DFT results

Task: estimate the r²SCAN+rVV10 shifted to the HSE06 gap result for Br4In3Rb in Cmmm.
Answer: refractive index for 589 nm light polarised parallel to the a-axis 2.49, nb(589 nm) 2.42 and nc(589 nm) 2.49

Task: estimate the r²SCAN+U shifted to the HSE06 gap result for CoMgNi4O8 in P-1.
Answer: refractive index at 56° from [001] at a wavelength of 589 nm 2.45, 589 nm refractive index along an indicatrix axis inclined at 44° to b 2.65 and RI at 589 nm (vibration direction 9° from a) 2.83

Q: What does r²SCAN shifted to the HSE06 gap give for uranyl pyrovanadate in P21/c?
A: The refractive index at 4° from [001] at a wavelength of 589 nm is 1.91, the nb(589 nm) is 2.02 and the principal refractive index at 589 nm (axis close to the bc-plane normal) is 2.03.

Task: estimate the r²SCAN shifted to the HSE06 gap result for MnNd4OSe6 in P63mc.
Answer: RI at 589 nm (polarization ⊥ c) 2.90 and nc(589 nm) 2.98

Task: estimate the r²SCAN shifted to the HSE06 gap result for C3Ca2K2O9 in R3.
Answer: RI at 589 nm (polarization ⊥ c) 1.60 and nc(589 nm) 1.62

Q: What does r²SCAN shifted to the HSE06 gap give for Ca2Na3O6Tc in C2/m?
A: The RI at 589 nm (vibration direction 36° from a) is 0.93, the refractive index at 46° from [001] at a wavelength of 589 nm is 0.93 and the 589 nm refractive index along an indicatrix axis inclined at 28° to b is 1.76.

Task: estimate the r²SCAN shifted to the HSE06 gap result for BaO8P2Tc in C2/m.
Answer: RI at 589 nm (vibration direction 35° from a) 1.82, refractive index at 38° from [001] at a wavelength of 589 nm 1.83 and 589 nm refractive index along an indicatrix axis inclined at 13° to b 1.84

Task: estimate the r²SCAN+U shifted to the HSE06 gap result for CuCoIrO6 in P31c.
Answer: RI at 589 nm (polarization ⊥ c) 3.52 and nc(589 nm) 4.87

Q: What does r²SCAN shifted to the HSE06 gap give for Rb4TiO4 in P-1?
A: The refractive index at 26° from [001] at a wavelength of 589 nm is 1.72, the 589 nm refractive index along an indicatrix axis inclined at 6° to b is 1.73 and the RI at 589 nm (vibration direction 32° from a) is 1.74.

Q: What does r²SCAN+rVV10 shifted to the HSE06 gap give for SbClF8 in P-1?
A: The 589 nm refractive index along an indicatrix axis inclined at 30° to b is 1.43, the RI at 589 nm (vibration direction 32° from a) is 1.58 and the refractive index at 8° from [001] at a wavelength of 589 nm is 1.63.

Task: estimate the r²SCAN shifted to the HSE06 gap result for CuNa2S3Sb in P21/c.
Answer: nb(589 nm) 2.56, 589 nm index of refraction with vibration direction nearly normal to (001) 2.64 and RI at 589 nm (vibration direction 4° from a) 3.79

Task: estimate the r²SCAN+rVV10 shifted to the HSE06 gap result for Rb3PaU2As6 in C2/m.
Answer: refractive index at 29° from [001] at a wavelength of 589 nm 2.96, RI at 589 nm (vibration direction 12° from a) 3.76 and nb(589 nm) 3.80

Q: What does r²SCAN shifted to the HSE06 gap give for O9Sb3Y in P21/m?
A: The refractive index at 21° from [001] at a wavelength of 589 nm is 1.97, the nb(589 nm) is 1.99 and the RI at 589 nm (vibration direction 25° from a) is 2.02.

Q: What does r²SCAN shifted to the HSE06 gap give for RbGa3 in I-4m2?
A: The RI at 589 nm (polarization ⊥ c) is 4.13 and the nc(589 nm) is 5.79.

Task: estimate the r²SCAN shifted to the HSE06 gap result for lithium beryllium phosphate in R3.
Answer: RI at 589 nm (polarization ⊥ c) 1.58 and nc(589 nm) 1.59

Task: estimate the r²SCAN+rVV10 shifted to the HSE06 gap result for C11H11NO6 in P-1.
Answer: principal refractive index at 589 nm (axis close to the bc-plane normal) 1.57, refractive index at 36° from [001] at a wavelength of 589 nm 1.84 and 589 nm refractive index along an indicatrix axis inclined at 49° to b 1.92

Task: estimate the r²SCAN+rVV10 shifted to the HSE06 gap result for C14H14ClNO4 in P-1.
Answer: RI at 589 nm (vibration direction 25° from a) 1.56, n(589 nm, E nearly ⊥ ac) 1.95 and refractive index at 41° from [001] at a wavelength of 589 nm 2.23

Q: What does r²SCAN+rVV10 shifted to the HSE06 gap give for β-cesium lead iodide dibromide?
A: The RI at 589 nm (polarization ⊥ c) is 2.19 and the nc(589 nm) is 2.72.

Q: What does r²SCAN shifted to the HSE06 gap give for CeGdZn2As2O2 in P4mm?
A: The RI at 589 nm (polarization ⊥ c) is 3.15 and the nc(589 nm) is 3.12.

Task: estimate the r²SCAN+rVV10 shifted to the HSE06 gap result for Br6LaRbSr in P-31c.
Answer: RI at 589 nm (polarization ⊥ c) 1.71 and nc(589 nm) 1.69

Task: estimate the r²SCAN shifted to the HSE06 gap result for FH2RbSr in P4/mmm.
Answer: RI at 589 nm (polarization ⊥ c) 1.62 and nc(589 nm) 1.60

Q: What does r²SCAN+U shifted to the HSE06 gap give for BaMnO(BO3) in Pnma?
A: The refractive index for 589 nm light polarised parallel to the a-axis is 1.85, the nb(589 nm) is 2.00 and the nc(589 nm) is 1.97.

Task: estimate the r²SCAN shifted to the HSE06 gap result for Ag2Cu3F8 in C2/m.
Answer: refractive index at 39° from [001] at a wavelength of 589 nm 1.58, nb(589 nm) 1.68 and RI at 589 nm (vibration direction 45° from a) 1.69

Task: estimate the r²SCAN+U shifted to the HSE06 gap result for RaGd2CoO5 in Immm.
Answer: refractive index for 589 nm light polarised parallel to the a-axis 2.14, nb(589 nm) 2.11 and nc(589 nm) 2.14

Q: What does r²SCAN+U shifted to the HSE06 gap give for Mo2O8U in Pban?
A: The refractive index for 589 nm light polarised parallel to the a-axis is 0.72, the nb(589 nm) is 2.78 and the nc(589 nm) is 2.48.

Task: estimate the r²SCAN+rVV10 shifted to the HSE06 gap result for Cl2Cr2SSe in Pmm2.
Answer: refractive index for 589 nm light polarised parallel to the a-axis 2.89, nb(589 nm) 2.41 and nc(589 nm) 2.60

Task: estimate the r²SCAN shifted to the HSE06 gap result for H8Mg2RuYb in P-3m1.
Answer: RI at 589 nm (polarization ⊥ c) 2.64 and nc(589 nm) 2.69

Q: What does r²SCAN+rVV10 shifted to the HSE06 gap give for NaPuTeSe in R3m?
A: The RI at 589 nm (polarization ⊥ c) is 3.47 and the nc(589 nm) is 2.59.

Task: estimate the r²SCAN+U+rVV10 shifted to the HSE06 gap result for CdCl8Co2K in P-1.
Answer: 589 nm refractive index along an indicatrix axis inclined at 49° to b 1.50, refractive index at 44° from [001] at a wavelength of 589 nm 1.65 and RI at 589 nm (vibration direction 10° from a) 1.76

Task: estimate the r²SCAN shifted to the HSE06 gap result for barium sulfhydrate in Pnma.
Answer: refractive index for 589 nm light polarised parallel to the a-axis 1.86, nb(589 nm) 1.86 and nc(589 nm) 1.91

Q: What does r²SCAN shifted to the HSE06 gap give for C2O6PrRb in C2/c?
A: The refractive index at 22° from [001] at a wavelength of 589 nm is 1.58, the nb(589 nm) is 1.69 and the RI at 589 nm (vibration direction 43° from a) is 1.70.

Task: estimate the r²SCAN+rVV10 shifted to the HSE06 gap result for EuH4O8P2 in P1.
Answer: refractive index at 38° from [001] at a wavelength of 589 nm 1.58, RI at 589 nm (vibration direction 14° from a) 1.62 and 589 nm refractive index along an indicatrix axis inclined at 50° to b 1.63